RPBE ΔSCF on r²SCAN+rVV10 geometries predicts that a surface Ti atom (bonded to 5 N, and to O of the adsorbate; 0.1 Å below the adsorbate-free surface's top heavy atom; one of 2 alike) beside intact adsorbed tBuCOOH on pristine TiN (100) facet (0.86 nm⁻² coverage) (remark: its lab check passed, but had no case like this; at best metastable, as a reacted form is lower) has a ΔBE(Ti 2p3/2) vs. the substrate peak of 0.07 eV.